When a neutral O vacancy (next to 2 Si) in TiSi2O6 [C222] (36-atom cell, from the pure elements) is calculated with LDA, the formation enthalpy is 5.7 eV.